{"formula": "AgTaO₃ adopting a defect-pyrochlore lattice", "case": "SG F-43m, σ_ij = 0", "xc": "r²SCAN+rVV10", "remark": "not checked against measurements; the defect-pyrochlore cell's phonons weren't tested", "average bond length d_av of Ag [Å]": 2.640, "Ag effective coordination number": 5.8, "average bond length d_av of Ta [Å]": 1.970, "Ta effective coordination number": 6}
{"formula": "amorphous InGaZnO₄ quenched at 3 K/ps", "case": "Zn atom (bonded to 4 O; 3.22 Å from the defect) at an O vacancy holding one H (charge -1; as H on metal; the missing O was bonded to 2 In and 1 Ga; nearest metals Ga at 1.5 Å, In at 1.8 Å, In at 2.3 Å, Zn at 3.1 Å and Zn at 3.2 Å)", "xc": "LAK on r²SCAN geometries", "remark": "such values missed their lab check; a learned potential made the glass; it may ionize in a larger cell; metals trap two of the electrons, and in HSE06 such forms are almost never as stable as charge +1", "C_Q (e²qQ/h) of ⁶⁷Zn [MHz]": 43.8}
{"formula": "monoclinic (P21/c) HfO2 with Mg on 3.12% of the cation sites and compensating vacancies on 1.56% of the O sites", "case": "clamped to the polar phase's (111) plane at +2% biaxial strain, in its own lowest orientation, one quasi-random Hf31MgO63 cell", "xc": "LDA", "remark": "not checked against measurements", "pseudocubic lattice parameter, shortest axis [Å]": 4.892, "intermediate pseudocubic lattice parameter [Å]": 5.041, "longest pseudocubic lattice parameter [Å]": 5.259}
{"formula": "amorphous Al₂O₃ with 7.2 OH groups/nm²", "case": "C atom (bonded to 3 H and C) of intact adsorbed MeCHO, at a coverage of 0.90/nm²", "xc": "r²SCAN on r²SCAN+rVV10 geometries", "remark": "one small patch, and a learned potential made the glass; the surface is metastable, as it has a lower form; at best metastable, as a reacted form is lower; less sure, as electrons probably drifted into a level that the hole pulls down", "Bader charge on C in the core-hole state, including the charge of the hole [e]": -1.18, "ΔN_Bader of the adsorbate (core-hole state minus ground state, overestimates charge transfer)": 0.14}
{"formula": "amorphous SiO₂ with 4.1 OH/nm²", "case": "reaction O-[C2H6ClSi]* + Hf(NMe2)4 → O-Hf(NMe2)3* + [C2H6ClSi]NMe2 (Hf(NMe2)4 = tetrakis(dimethylamido)hafnium) at a full inhibitor layer of dichlorodimethylsilane (bound by SiMe2Cl2 + H* → SiC2H6Cl* + HCl; 2.8 per nm²), at a gas pressure of 10 Pa, in a 1.45 nm² simulation cell", "xc": "transition-state theory on HSE06-D3(BJ)//r²SCAN+rVV10", "remark": "not checked against measurements; an unconfirmed saddle; one patch of a glass that a learned potential made; the slab has a lower form; with estimated vibrations", "log10[k(250 °C)/s⁻¹] for the adsorbed precursor state reacting": -18.0}
{"formula": "zinc-blende BP", "case": "fluorine on the phosphorus site", "xc": "G₀W₀@r²SCAN + r²SCAN relaxation energies", "remark": "not converged with the cell's size; not checked against measurements", "(0/+1) charge transition level above the VBM [eV]": 0.84, "(-1/0) charge transition level above the VBM [eV]": 1.96}
{"formula": "clean (100)-oriented TiN surface", "case": "reaction [C4H10O3Si]H* + MoCl5 → [C4H10O3Si]MoCl4* + HCl at a full inhibitor layer of butyltrihydroxysilane (bound by Si(nBu)(OH)3 → SiC4H11O3* + ½ H2; 5.6 per nm²), less one molecule per cell,, simulation cell cross-section 1.78 nm²", "xc": "r²SCAN+rVV10", "remark": "not checked against measurements", "apparent activation energy relative to the separated reactants [eV]": -0.43, "energy change of reaction from isolated reactants to adsorbed products [eV]": -0.75, "overall reaction energy, separated reactants to separated products [eV]": -0.36}
{"formula": "Si-I", "case": "carbon–arsenic complex (Cᵢ–As_Si), total magnetization (μB): 1 for q = 0, 0 for q = -1", "xc": "DD-r²SCAN", "remark": "it has rearranged away from the named sites", "(-1/0) charge transition level above the VBM [eV]": 0.82, "(-1/0) charge transition level below the CBM [eV]": 0.33}
{"formula": "Mo", "sg": "Im-3m, No. 229", "case": "substitutional In on the Mo site at the 1/2⟨111⟩ edge dislocation, b = 1/2⟨111⟩, line direction ⟨112⟩, slip plane (110), defect spacing of 7.7 Å along the line", "xc": "PBEsol", "remark": "the same calculation in r2SCAN missed its lab check in other metals", "dislocation binding energy E_b (E_b > 0 means attraction) [eV]": 1.09}
{"formula": "gas-phase reaction HfI4 + cyclo[CH2SiH2CH2SiH2] → Hf(CH2SiH2CH2SiH2I)I3", "case": "second reactant: a molecular model of a carbosilane ring of two Si; surface modeled: a low-k organosilicate", "xc": "r²SCAN-D4//ωB97X-D3(BJ)", "remark": "not checked against measurements; the new group bends back onto the metal, which a surface may not allow; the bond is only partly broken in the product", "ΔH of reaction at 298 K [kJ/mol]": -3.7}
{"formula": "H interstitial in amorphous In-Zn-O (In:Zn = 1:2)", "case": "structure 1, 156 atoms per cell", "xc": "r2SCAN", "remark": "a learned potential made the glass; not checked against measurements; the RPA puts such levels lower in energy", "charge transition level ε(+1/-1) below the CBM using the lowest-energy site of each charge state (-1 state restricted to the hydride) [eV]": -1.22}
{"formula": "gas-phase ion-pair formation e⁻ + TaCl5(NMe3) → TaCl5⁻ + NMe3⁺ + e⁻", "xc": "r²SCAN-D4//ωB97X-D3(BJ)", "remark": "not checked against measurements", "thermodynamic threshold (T = 0 K) [eV]": 6.10}
{"formula": "Ru", "sg": "P63/mmc", "case": "jump of one solute Ag atom into a neighboring Ru vacancy, 2.64 Å jump with fractional vector 0.33, 0.67, 0.5", "xc": "LAK + a wind-force scattering model", "remark": "the same calculation in r2SCAN missed its lab check; its sign is often wrong in transition metals", "wind effective charge–resistivity product K for current along the hop direction (negative if the atom is pushed with the electrons) [μΩ-cm]": 26}
{"formula": "gas-phase dissociation Sn(SiMe3)Cl3 → Sn(SiMe3)Cl2 + Cl", "xc": "r²SCAN-D4//ωB97X-D3(BJ)", "remark": "not checked against measurements", "bond dissociation energy (BDE) at 0 K [eV]": 3.66}
{"formula": "SiI₂OCH(CH₃)₂ on the Si-terminated C49-TiSi₂(021) surface (a < c < b)", "xc": "r²SCAN+rVV10//rev-vdW-DF2", "remark": "the same calculation in rev-vdW-DF2 missed its lab check", "ΔE_form against gas-phase CH₄, H₂O, SiH₄, HI and H₂ [eV]": -1.30}
{"formula": "gas-phase ion-pair formation e⁻ + InHMe → InMe⁺ + H⁻ + e⁻", "xc": "r²SCAN-D4//ωB97X-D3(BJ)", "remark": "not checked against measurements", "thermodynamic threshold (T = 0 K) [eV]": 8.09}
{"formula": "cleavage of the Si–O bond by aqueous OH⁻ in the Si(OH)₃-OSi(OH)₃ cluster model of SiO₂", "case": "microsolvated by 4 extra waters, 1 mol/L etchant, associative route", "xc": "ωB97M-V/SMD//B3LYP-D4", "remark": "this method missed its lab check", "ΔE_el(separated reactants → reactant complex) [kJ/mol]": -117.9, "electronic energy change from the isolated reactants to the first TS (silicon–oxygen bond formation and 2 hydrogen transfers) [kJ/mol]": -61.4, "electronic energy of the adduct intermediate relative to the separated reactants [kJ/mol]": -98.9, "electronic energy of TS2 (Si-O bond cleavage) relative to the separated reactants [kJ/mol]": -72.3, "electronic energy of the product complex relative to the isolated reactants [kJ/mol]": -103.4}
{"formula": "clean Si(001)-(2×1) with one subsurface Ge atom just below the reaction site", "case": "reaction SiH4(g) → SiH3* + H* (dissociative adsorption) at the two atoms of one dimer (bare Si and bare Si), periodic surface cell, 2.36 nm²", "xc": "transition-state theory on rev-vdW-DF2//r²SCAN+rVV10", "remark": "r2SCAN+rVV10 missed its lab check on barriers", "log10(k/s⁻¹) from the adsorbed state at 800 °C": 10.6}
{"formula": "N on Se's site in free-standing monolayer WSe2 (2H) under 4% biaxial tension", "xc": "r²SCAN+rVV10", "remark": "such values missed their lab check", "(0/+1) charge transition level above the VBM [eV]": -0.07, "(0/+1) charge transition level below the CBM [eV]": 1.18, "ε(+1/0) vs. vacuum [eV]": -5.47, "(-1/0) charge transition level above the VBM [eV]": 0.75, "(-1/0) charge transition level below the CBM [eV]": 0.37, "ε(0/-1) vs. vacuum [eV]": -4.65}
{"formula": "TiO₂ with an amorphous structure", "case": "one H2 molecule, deepest energy well in a single cell, centered 2.33 Å from the closest atom of the undisturbed matrix, with a closest contact of 2.35 Å between H and O", "xc": "PBE0-D3(BJ) on r²SCAN+rVV10 geometries", "remark": "not checked against measurements; a learned potential made the glass", "solution energy E_sol (gas-phase reference, negative = bound) [eV]": 0.14}
{"formula": "gas-phase dissociative ionization e⁻ + Ti(NMe2)(OH)3 → Ti(NMe2)(OH)2 + OH⁺ + 2 e⁻", "xc": "PBE0-D3(BJ)//ωB97X-D3(BJ)", "remark": "not checked against measurements", "thermodynamic threshold (T = 0 K) [eV]": 17.41}
{"formula": "ZrO₂ in the tetragonal P42/nmc structure with Er replacing 18.8% of the cations, charge-balanced by vacancies on 4.69% of the O sites", "case": "stress-free, Zr₂₆Er₆O₆₁ SQS supercell, one configuration", "xc": "PBEsol", "remark": "not checked against measurements; the tetragonal cell is distorted, and is tetragonal only on average; nearer to cubic than to tetragonal", "one third of the trace of the optical dielectric tensor": 5.32}
{"formula": "amorphous indium gallium zinc oxide with an atomic ratio of In:Ga:Zn = 3:1:2", "case": "In atom (bonded to 5 O and 1 H; to 6 O without the defect; 2.02 Å from the defect) at an O vacancy holding one H (charge +1; as H on metal; the missing O was bonded to 3 In; nearest metals In at 2.0 Å, In at 2.0 Å, In at 2.2 Å, Ga at 3.5 Å and Zn at 3.7 Å)", "xc": "LAK on r²SCAN geometries", "remark": "such values missed their lab check, which had only other elements; a learned potential made the glass; the sign means little, as η is near 1", "C_Q (e²qQ/h) of ¹¹⁵In [MHz]": 114}
{"formula": "gaseous WHF3", "case": "name: trifluorohydridotungsten", "xc": "binary-encounter-Bethe (BEB) theory on Hartree-Fock orbitals with an ωB97M-V threshold", "remark": "not checked against measurements; Hartree-Fock's electronic state may differ from DFT's", "peak total electron-impact ionisation cross-section [Å²]": 7.49, "electron energy at the ionization cross section maximum [eV]": 104}
{"formula": "gaseous Co(CO)3(NO)", "case": "name: tricarbonyl(nitrosyl)cobalt", "xc": "ωB97M-V//ωB97X-D3(BJ)", "remark": "spin-contaminated", "N-centred 2p character of the orbital holding the additional electron in the structurally relaxed anion [%]": 50, "O-centred 2p character of the orbital holding the additional electron in the structurally relaxed anion [%]": 41, "C-centred 2p character of the orbital holding the additional electron in the structurally relaxed anion [%]": 4, "root-mean-square (RMS) radius of the orbital occupied by the extra electron in the geometry-optimized anion [Å]": 1.5}
{"formula": "electron-attachment-induced cleavage of vapor-phase RuClBr₃ into neutral RuClBr₂ and the atomic bromine anion", "xc": "CCSD(T)//ωB97X-D3(BJ)", "remark": "not checked against measurements; some of this molecule's thresholds have a large triples correction", "thermodynamic threshold (T = 0 K) [eV]": -1.28}
{"formula": "gaseous Fe(acnac)3", "case": "acnac: 4-methylamino-3-penten-2-onato", "xc": "PBE0-D3(BJ)", "remark": "a ground state's spin is unsure", "energy of the sextet relative to the doublet [kJ/mol]": -25.0, "energy of the quartet relative to the doublet [kJ/mol]": 29.2}
{"formula": "bcc Mo(110) metal-to-metal contact with an interfacial layer of melt-quenched MoO₂, ca. 7 Å thick", "case": "lowest-energy structure of 3 small-cell samples, stack written from bottom to top, close-packed directions parallel", "xc": "LDA + Landauer transport", "remark": "the same calculation in r2SCAN missed its lab check on sharp joins of pure metals; a learned potential made the glass; the film has reacted with the leads; its magnetic state is unsure", "specific resistance, ↑ spin channel only [fΩ m²]": 11.2, "spin-down specific resistance [fΩ m²]": 10.7}
{"formula": "(La, V) co-doped rutile TiO₂ with 1 La and 1 V on Ti sites in 8 formula units", "case": "most stable ordering identified (P1), optimized at zero stress, undistorted rutile axes labeled so that a ≤ b", "xc": "PBEsol", "remark": "not checked against measurements; the rutile cell is partly reconstructed", "a-axis lattice constant [Å]": 4.874, "b-axis lattice constant [Å]": 4.897, "c [Å]": 3.074, "unit-cell volume per formula unit (V/Z) [Å3]": 36.21, "max(abs(α − 90°), abs(β − 90°), abs(γ − 90°)) [degrees]": 9.2}
{"formula": "neutral Sn atom interacting with a neutral Lu atom in vacuum", "case": "lowest-energy state found, with respect to the isolated atoms", "xc": "scalar-relativistic CCSD(T)", "remark": "not checked against measurements", "pair potential V(r) at r = 1.8 Å [eV]": 9.797, "pair potential V(r) at r = 2 Å [eV]": 3.718, "pair potential V(r) at r = 2.2 Å [eV]": 0.484, "pair potential V(r) at r = 2.4 Å [eV]": -1.112, "pair potential V(r) at r = 2.6 Å [eV]": -1.931}
{"formula": "neutral O atom interacting with a neutral Ru atom in vacuum", "case": "unrestricted formalism, lowest electronic state obtained", "xc": "scalar-relativistic r²SCAN", "net number of unpaired spins at a separation of 1 Å": 0.00, "net number of unpaired spins at a separation of 1.1 Å": 0.00, "net number of unpaired spins at a separation of 1.2 Å": 0.00, "net number of unpaired spins at a separation of 1.3 Å": 2, "net number of unpaired spins at a separation of 1.4 Å": 2, "net number of unpaired spins at a separation of 1.5 Å": 4}
{"formula": "gas-phase reaction Ba(OEt)2 → Ba(OH)(OEt) + C2H4", "xc": "r²SCAN-D4//PBE0-D3(BJ)", "remark": "not checked against measurements", "enthalpy change of the reaction at 298 K [kJ/mol]": 65.1}